First-principles data

Formula  Symmetry  System  Theory  Remark  Result
Zn2Cd3SeTe4  #8  -  PBEsol  -  E_form -0.4 eV per atom
EuAg intermetallic  #62  -  HSE12s  -  density of states within about 0.4 eV of the Fermi energy 0.530 states/eV per atom; spin polarisation in the vicinity of the Fermi level 15.25 %; highest spin magnetic moment among all atomic sites 7.079 Bohr magnetons
Al2Ge3 (aluminum germanide)  #69  -  optB86b-vdW  -  density of states within about 0.2 eV of the Fermi energy 0.470 states/eV per atom
TiPt2Al intermetallic  #123  -3% biaxial strain in the (001) plane  HSE06  -  computed Eg 0.0 eV
BaS (barium sulfide)  #221  at 3 GPa  r2SCAN  doubtful  reciprocal of the direction-averaged inverse hole effective mass 0.465 m_e
Ca2Ni2O5 (calcium nickel oxide)  #123  +3.6% biaxial strain in the (110) plane  LDA  -  density of states within about 0.2 eV of the Fermi energy 0.696 states/eV per atom
Co3Cu3Sn2 intermetallic  #47  -  PBEsol  -  vL (polycrystal) 5.008 km s⁻¹; transverse elastic wave velocity in the polycrystal 2.430 km s⁻¹; θD^el 347.0 K
C10H10O2S2  C2/c  -1.5% biaxial strain in the (010) plane  rVV10  -  E_strain 0.545 meV per atom; direction-averaged in-plane stress σip (positive for tension) -0.596 GPa
HgCd3S4 (mercury cadmium sulfide)  #160  -  PET-MAD-S 1.6 (machine-learned potential)  -  cell volume per atom 26 Å³/atom
Fe4AlSi3 (iron aluminum silicide)  #123  -2.4% biaxial strain in the (100) plane  MACE-MPA-0 (machine-learned potential)  -  cell volume per atom 10 Å³/atom
InAg6Al  P4/mmm  -  r2SCAN  -  density of states within about 0.2 eV of the Fermi energy 0.241 states/eV per atom
HfZrIr2Co2In2  #115  -  v2-sregTM  -  magnetic moment per atom 0.3 μB/atom
Zr4Mo4SiGe3  #6  -  r2SCAN  -  cell length a 7.025 Å; unit-cell parameter b 3.557 Å; cell parameter along the c axis 8.313 Å; ρ 7.952 g/cm3; mean NN distance 2.631 Å; interaxial angle β in the conventional cell 90.26 degrees
Ga2AlNSb2  P3m1  -  BEEF-vdW  -  cell volume per atom 24 Å³/atom
Li2MgPbS4 (lithium magnesium lead sulfide)  #82  -  PBEsol  -  E_form -0.9 eV per atom
high-pressure clinoenstatite (MgSiO3)  #15  +2% biaxial strain in the (100) plane  PBEsol  -  average electron effective mass 0.40 m_e
Hf2ZrNbS8  P3m1  +1.6% uniaxial strain along [1-100]  r²SCAN+D3(BJ)  -  cell length a 3.614 Å; cell parameter along the c axis 23.34 Å; ρ 5.066 g/cm3; mean NN distance 2.527 Å; shortest Zr–neighbor distance in the first coordination shell 2.543 Å; longest Zr bond length in the first coordination shell 2.556 Å
C9H8BrNO  #2  at 6 GPa  rVV10  without LO-TO splitting  highest phonon wavenumber at q = 0 (without LO–TO splitting) 3182 cm⁻¹
CaAl2ZrO6 (calcium aluminum zirconium oxide)  #123  -  MACE-MPA-0 (machine-learned potential)  -  lowest optical phonon frequency at Γ (imaginary shown as negative) -204.6 cm⁻¹
C10H16N2O8Pd  P1  -  HSE06  -  computed Eg (direct) 4.386 eV
Ti3S4Te2  #164  -  optB88-vdW  doubtful: it includes the strain energy of another functional's geometry  E_form -1.4 eV per atom
PtAl4Pb intermetallic  #123  -  HSE06  -  cell volume per atom 20 Å³/atom
MnCoBi3 intermetallic  #65  -  rev-vdW-DF2  -  magnetic moment per atom 0.8 μB/atom
Ag3Ge  Pmmn  -  PBEsol  -  cell volume per atom 17 Å³/atom